DFT results

When an O atom (bonded to 1 Al at 1.87 Å, 2 Hf at 2.06 to 2.15 Å and 1 W at 2.59 Å; bonded to the added Al; 1.7 Å into the monoclinic HfO2(010) from the electrode's outer plane) at Al on W's site (in the electrode's outer plane) in a stack of m-HfO₂(010) between two W(110) contacts (5.6 extra O/nm²) is calculated with PBEsol ΔSCF on r2SCAN geometries (remark: atoms' shifts narrowly missed their lab check; one small model of the interface), the core-level O 1s binding-energy shift (relative to the same atom without the defect) is -0.05 eV, the initial-state part of the O 1s shift (relative to the same atom without the defect) is -0.09 eV and the final-state (screening) part of the O 1s shift (relative to the same atom without the defect) is 0.04 eV.